Calculated properties

GGA-PBEsol predicts that a HfZr2TiN2(010) slab (Amm2) (15.2 Å film) has an E_surf of 2.44 J/m^2.
optB86b-vdW predicts that an AlZr(11-20) slab (P-6m2) (10.8 Å film) (remark: doubtful: it includes the strain energy of another functional's geometry) has an E_surf of 1.48 J/m^2.
PET-OMat-S (machine-learned potential) gives a CuO(101) slab (P42/mmc) (7.7 Å film) an E_surf of 0.67 J/m^2.
PW91 gives a LiNbO3-type LiTaO3(11-20) slab (10.3 Å film) (remark: doubtful: it includes the strain energy of another functional's geometry) an E_surf of 1.25 J/m^2.
BLYP gives a VN(11-20) slab (P63mc) (5.9 Å film) an E_surf of 1.22 J/m^2.
PW91 gives the (100) surface of BaCuCoAs2 (I-4m2) (4.1 Å film) (remark: doubtful: it includes the strain energy of another functional's geometry) an E_surf of 0.75 J/m^2.
GGA-PBEsol predicts that an In2Te5(100) slab (I4/m) (4.0 Å film) has an E_surf of 0.37 J/m^2.
r²SCAN predicts that a Bi2Sb2Te5Se(010) slab (Cm) (6.4 Å film) (remark: doubtful: it includes the strain energy of another functional's geometry) has an E_surf of 0.36 J/m^2.
GGA-PBE predicts that a CrN(11-20) slab (P-6m2) (6.7 Å film) has an E_surf of 2.56 J/m^2.
GGA-PBEsol predicts that an AlBNSb(11-20) slab (R3m) (8.5 Å film) has an E_surf of 0.53 J/m^2.
r²SCAN predicts that a pyrite-type RuSe2(001) slab (8.9 Å film) (remark: doubtful: it includes the strain energy of another functional's geometry) has an E_surf of 1.07 J/m^2.
GGA-PBEsol gives a Ga2Al2P3Cl3(100) slab (C2) (10.2 Å film) an E_surf of 0.49 J/m^2.
LDA gives an ordered GeS0.5Te0.5(11-20) slab (R3m) (8.0 Å film) an E_surf of 0.42 J/m^2.
LDA predicts that a zincblende GaN(110) slab (F-43m) (9.7 Å film) (remark: doubtful: it includes the strain energy of another functional's geometry) has an E_surf of 2.12 J/m^2.
r²SCAN predicts that a HgTe(10-10) slab (P3221) (17.8 Å film) (remark: doubtful: it includes the strain energy of another functional's geometry) has an E_surf of 0.27 J/m^2.
r²SCAN gives an ordered Ga0.4Al0.6Sb(11-20) slab (Cm) (6.5 Å film) an E_surf of 0.64 J/m^2.
PET-OMat-S (machine-learned potential) gives a WTaSi4(100) slab (Cmmm) (4.6 Å film) an E_surf of 1.87 J/m^2.
LDA gives an Al2AsN(010) slab (Cm) (5.4 Å film) (remark: doubtful: it includes the strain energy of another functional's geometry) an E_surf of 0.79 J/m^2.
GGA-PBE predicts that a NbSn2(010) slab (Fddd) (9.8 Å film) (remark: doubtful: it includes the strain energy of another functional's geometry) has an E_surf of 1.08 J/m^2.
GGA-PBE predicts that a Re2RuPtSi2(100) slab (Pmn21) (7.9 Å film) (remark: doubtful: it includes the strain energy of another functional's geometry) has an E_surf of 2.38 J/m^2.
GGA-PBEsol gives a LuHf2Zr(11-20) slab (P-6m2) (4.8 Å film) an E_surf of 1.72 J/m^2.
PET-OMAD-S (machine-learned potential) gives a WP2(100) slab (C2/m) (7.4 Å film) an E_surf of 1.73 J/m^2.
GGA-PBEsol predicts that a wurtzite ZnS(10-10) slab (6.6 Å film) has an E_surf of 0.46 J/m^2.
GGA-PBEsol gives an In2GaAs2Sb(010) slab (Imm2) (19.6 Å film) (remark: doubtful: it includes the strain energy of another functional's geometry) an E_surf of 0.56 J/m^2.
r²SCAN predicts that the (110) surface of RuNiGe2 (P4/mmm) (4.3 Å film) (remark: doubtful: it includes the strain energy of another functional's geometry) has an E_surf of 0.83 J/m^2.
GGA-PBEsol gives an α-quartz SiO2(0001) slab (P3221) (7.3 Å film) an E_surf of 2.37 J/m^2. In the lab, SiO2 (quartz, P3121) shows a mean surface energy of 0.78 J/m² (powder).
LDA (VWN) predicts that a Cu3Au-type AuAg3(111) slab (7.0 Å film) (remark: doubtful: it includes the strain energy of another functional's geometry) has an E_surf of 1.24 J/m^2.
GGA-PBE predicts that the (100) surface of ZrTiSi2 (Pmn21) (5.6 Å film) has an E_surf of 1.81 J/m^2.
GGA-PBEsol gives a MgGeN2(11-20) slab (R3m) (4.8 Å film) an E_surf of 1.42 J/m^2.
PET-OMat-S (machine-learned potential) gives a PdNiGe2(010) slab (P21/m) (7.0 Å film) an E_surf of 1.12 J/m^2.
GGA-PBE predicts that a Co2ZrSi2(100) slab (I4/mmm) (3.7 Å film) (remark: doubtful: it includes the strain energy of another functional's geometry) has an E_surf of 2.36 J/m^2.
GGA-PBEsol predicts that a SnGeSTe(11-20) slab (R3m) (4.2 Å film) has an E_surf of 0.24 J/m^2.